Q: What does r2SCAN+rVV10 give for C2/m NbAs2(10-1) on I-42m Cu2CdGeSe4(103)?
A: The shortest distance across is 2.38 Å and the interface dipole is -0.107 eV.

Task: estimate the r²SCAN result for barium indium niobate (Fm-3m).
Answer: calculated band gap 4.04 eV

Task: estimate the r2SCAN+rVV10 with HSE06 band edges result for Im-3m Fe(110) on Fm-3m Rb2Se(110) (remark: this method failed a lab check: a barrier's change between two metals on one substrate).
Answer: electron barrier 0.184 eV and hole barrier 2.45 eV

Q: What does r2SCAN+rVV10 give for boron subarsenide (10-11) [R-3m] on an indium phosphide (110) [F-43m] substrate?
A: The work of separation is 2.02 J/m², the shortest distance across is 2.03 Å and the interface dipole is 0.898 eV.

Q: What does HSE06 + SOC give for InAs/In0.6875Al0.3125As0.75Sb0.25 on In0.625Al0.375As(001)?
A: The electron barrier from the first layer into the second is 0.489 eV, the hole barrier from the first layer into the second is -0.120 eV, the calculated first layer's gap is 0.319 eV and the calculated second layer's gap is 0.688 eV.

Q: What does r2SCAN+rVV10 with HSE06 band edges give for the platinum (100) [Fm-3m]/barium ditelluride (100) [I4/mcm] contact (remark: this method failed a lab check: a barrier's change between two metals on one substrate)?
A: The electron barrier is 1.12 eV and the hole barrier is -0.0441 eV.

Task: estimate the r2SCAN+rVV10 result for RbSmSe2 (0001) [R-3m] on a tungsten diselenide (0001) [P6_3/mmc] substrate.
Answer: work of separation 0.211 J/m², shortest distance across 3.44 Å and interface dipole -1.81 eV

Task: estimate the r²SCAN result for NiB4 (R-3m).
Answer: magnetic moment 0.00 μB per atom

Task: estimate the r2SCAN+rVV10 with HSE06 band edges result for Pm-3m CsCl(110) on I4/mcm Ba3TiS5(001), fit 2.
Answer: valence offset (film less substrate) -2.74 eV and conduction offset (film less substrate) 1.64 eV

Task: estimate the r2SCAN+rVV10 result for P-6m2 InSe(0001) on R-3m KTbS2(0001).
Answer: work of separation 0.241 J/m², shortest distance across 3.49 Å and interface dipole 2.14 eV

Task: estimate the r2SCAN+rVV10 result for bismuth iridate (111) [Fd-3m] on a Cu2CdSiS4 (010) [Pmn2_1] substrate.
Answer: shortest distance across 2.02 Å and interface dipole -0.372 eV

Task: estimate the r2SCAN+rVV10 result for aluminum (100) [Fm-3m] on a copper gallium telluride (103) [I-42d] substrate, fit 3 (remark: this method failed a lab check: work of separation).
Answer: work of separation 1.07 J/m²

Task: estimate the a dielectric-dependent hybrid + SOC result for CaHf0.5Sn0.5O3/CaHf0.25Sn0.75O3 on SrTiO3(001).
Answer: hole barrier from the first layer into the second 0.0509 eV, calculated first layer's gap 7.04 eV and calculated second layer's gap 5.87 eV

Task: estimate the r2SCAN+rVV10 result for palladium diselenide (001) [Pbca] on a gallium arsenide (110) [F-43m] substrate.
Answer: work of separation 0.355 J/m², shortest distance across 2.88 Å and interface dipole -0.189 eV

Task: estimate the r2SCAN+rVV10 with HSE06 band edges result for the strontium pyroniobate (010) [Cmc2_1]/gallium arsenide (110) [F-43m] heterojunction.
Answer: valence offset (film less substrate) -3.87 eV and conduction offset (film less substrate) -1.12 eV

Q: What does r²SCAN give for Zr6Ti4Al3Sb3 (P-62m)?
A: The formation energy is -0.64 eV per atom.